r2SCAN+rVV10 run on lone Mo adatom on Ru(0001) with Mo substituting for one in four surface-layer atoms (remark: the added element's arrangement is assumed) finished: distance to the nearest Ru atom (at its lowest site) = 2.34 Å, height above the clean surface's outermost atom (at its lowest site) = 1.74 Å, Bader charge (at its lowest site) = 0.47 e, magnitude of its Hirshfeld spin moment (at its lowest site) = 0.00 μB